Calculated properties

## InNa3O2 [#47]
PBE results
remark: doubtful: it includes the strain energy of another functional's geometry
energy of formation: -1.0 eV per atom

## ZrSi2Ge3 [#156]
PBE results
energy of formation: 0.2 eV per atom

## ordered Si0.5Sn0.5 [#221]
PBEsol results
density: 5.924 g/cm³
mean distance to the nearest neighbour: 2.990 Å
lattice constant a: 3.452 Å
shortest distance from Sn to another atom: 2.990 Å

## CdInAlO4 [#74], (001) plane strained biaxially by +3%
optB86b-vdW results
mean electron mass: 0.21 electron masses